Formula  Case  Functional  Remark  Result
gaseous ScEtCl2  name: dichloro(ethyl)scandium  ωB97M-V//ωB97X-D3(BJ)  not checked against measurements  IE_v 9.40 eV; IE_ad 8.50 eV; EA_vert 0.68 eV; adiabatic electron affinity EA_ad (anion undergoes rearrangement) 1.21 eV; vertical detachment energy (VDE) of the structurally rearranged anion 1.60 eV
gaseous AlCl(AsH3)  name: (arsine)chloroaluminium  PBE0-D3(BJ)//ωB97X-D3(BJ)  not checked against measurements  IE_v 8.33 eV; IE_ad 7.54 eV; electron affinity E(optimized neutral) − E(optimized anion) 0.42 eV; anion vertical detachment energy 0.67 eV
gaseous Si(OtBu)2  name: bis(tert-butoxo)silicon  B2GP-PLYP-D3(BJ)//ωB97X-D3(BJ)  not checked against measurements  IE_v 8.38 eV; IE_ad 7.77 eV
gaseous W(O)H  name: hydridooxotungsten  PBE0-D3(BJ)//ωB97X-D3(BJ)  not checked against measurements  IE_v 8.43 eV; IE_ad 7.93 eV; EA_vert 1.28 eV; electron affinity E(optimized neutral) − E(optimized anion) 1.30 eV; anion vertical detachment energy 1.32 eV
gaseous InMe(OMe)2  name: dimethoxo(methyl)indium  B2GP-PLYP-D3(BJ)//ωB97X-D3(BJ)  not checked against measurements  IE_v 9.36 eV; IE_ad 8.54 eV; electron affinity E(optimized neutral) − E(optimized anion) 0.91 eV; anion vertical detachment energy 1.83 eV
gaseous InBr2  name: indium dibromide  CCSD(T)//ωB97X-D3(BJ)  not checked against measurements  IE_v 8.66 eV; IE_ad 7.81 eV; EA_vert 2.77 eV; electron affinity E(optimized neutral) − E(optimized anion) 3.37 eV; anion vertical detachment energy 3.74 eV
gaseous PdH(acac)  name: (acetylacetonato)hydridopalladium  r2SCAN-D4//ωB97X-D3(BJ)  not checked against measurements  IE_v 8.28 eV; adiabatic ionization potential with rearrangement of the cation 7.01 eV; EA_vert 1.28 eV; electron affinity E(optimized neutral) − E(optimized anion) 1.60 eV; anion vertical detachment energy 2.19 eV
gaseous SiMe(OEt)2  name: diethoxo(methyl)silicon  ωB97M-V//ωB97X-D3(BJ)  not checked against measurements  IE_v 7.13 eV; IE_ad 5.62 eV; EA_vert 0.50 eV; electron affinity E(optimized neutral) − E(optimized anion) 1.27 eV; anion vertical detachment energy 2.00 eV
gaseous SnCl2(NH2)2  name: diamidodichlorotin  PBE0-D3(BJ)//ωB97X-D3(BJ)  not checked against measurements  IE_v 9.94 eV; IE_ad 9.17 eV; EA_vert 0.25 eV; electron affinity E(optimized neutral) − E(optimized anion) 1.59 eV; anion vertical detachment energy 2.94 eV
gaseous InMe2(NCO)  name: (isocyanato)dimethylindium  CCSD(T)//ωB97X-D3(BJ)  not checked against measurements  IE_v 9.75 eV; IE_ad 9.05 eV; electron affinity E(optimized neutral) − E(optimized anion) 1.02 eV; anion vertical detachment energy 1.93 eV
gaseous GeMe3(CF3)  name: trimethyl(trifluoromethyl)germane  r2SCAN-D4//ωB97X-D3(BJ)  not checked against measurements  IE_v 10.19 eV; IE_ad 9.16 eV
gaseous GaCl(NEt2)  name: chloro(diethylamido)gallium  B2GP-PLYP-D3(BJ)//ωB97X-D3(BJ)  not checked against measurements  IE_v 8.10 eV; EA_vert 1.54 eV; electron affinity E(optimized neutral) − E(optimized anion) 2.29 eV; anion vertical detachment energy 2.86 eV